First-principles data

At the r²SCAN level, CsCl-type ZrOs(110) shows a γ_surf of 2.53 J m⁻².
According to r²SCAN+rVV10, cubic Sc3AlO(111) in Pm-3m has a γ_surf of 1.61 J m⁻².
According to r²SCAN, Ca15MnS16 in Im-3m (remark: the magnetic order is undecided) has a magnetization M of 0.16 μB/atom.
At the r²SCAN level, Cu26Pb in Fm-3m shows a ΔE_f of 0.06 eV atom⁻¹.
At the r²SCAN level, tetragonal YMg2Ga2(101) in P4/mmm shows a γ_surf of 1.11 J m⁻².
At the r²SCAN level, cubic TiSi31 in I-43m shows a volume of 20.5 Å³ per atom.
According to r²SCAN+rVV10, tetragonal Y2AsSe(110) in P4/mmm has an E_vac − E_F of 2.89 eV.
At the r²SCAN+rVV10 level, rhombohedral Ba2CuO2Cl(10-17) in R-3m shows a γ_surf of 0.58 J m⁻².
At the r²SCAN level, tetragonal LaMg2Si2 in P4/mmm shows a magnetization M of 0.00 μB/atom.
At the r²SCAN level, cubic GeSi31 in I-43m shows a density ρ of 2.42 g cm⁻³, an energy above the convex hull of competing phases of 1 meV/atom and a cohesion energy of 4.64 eV atom⁻¹.
According to r²SCAN+rVV10, tetragonal CaCo2Ge2(001) in I4/mmm (different cut, spin-unpolarized) has an E_vac − E_F of 2.13 eV.
According to r²SCAN+rVV10, ThCr2Si2-type SrCo2Si2(001) in I4/mmm (NM calculation) has a γ_surf of 1.35 J m⁻².
At the r²SCAN+rVV10 level, the (20-21) surface of OsB2 in P63/mmc shows a γ_surf of 2.74 J m⁻².
According to r²SCAN, orthorhombic Y2Ir2Cd(011) in Immm has a γ_surf of 1.42 J m⁻².
According to r²SCAN, against HSE06's band edges, a Pd atom occupying a Zr lattice site in monoclinic Zr2ON2 in C2/m has an acceptor energy level E_A measured from the top of the valence band of 1.08 eV and a trap depth of the deepest defect level, relative to the nearest band edge of 1.08 eV.
According to r²SCAN+rVV10, cubic ZrCu2Zn in Fm-3m has a shear modulus of elasticity of 52 GPa and a Young's modulus E of 138 GPa.
At the r²SCAN, against HSE06's band edges level, Ni on Al's site in wurtzite AlN in P63mc shows a donor level below the CBM of 4.83 eV, an acceptor energy level E_A measured from the top of the valence band of 2.69 eV and a trap depth of the deepest defect level, relative to the nearest band edge of 2.69 eV.
According to r²SCAN+rVV10, cubic Au2HfAl(111) in Fm-3m has an E_vac − E_F of 4.66 eV.
According to r²SCAN+rVV10, Os2B3 in P63/mmc has a magnetization M of 0.00 μB/atom.
According to r²SCAN, tetragonal Sc2Au2Sn(221) in P4/mbm has an E_vac − E_F of 3.77 eV.
At the r²SCAN level, cubic LiSc2Os in Fm-3m shows a volume of 17.2 Å³ per atom.
At the the study of a defect (r²SCAN, against HSE06's band edges) level, a C atom occupying a Ga lattice site in monoclinic gallium sesquioxide shows a defect formation energy (DFE) with E_F at the center of the band gap, under defect-favoring growth conditions of 1.01 eV.
According to r²SCAN, cubic Ca15PdS16 in Im-3m has a volume of 22.7 Å³ per atom.
According to HSE06 with spin-orbit coupling, trigonal BiGa15N16 in P3m1 has a calculated energy gap of 1.39 eV.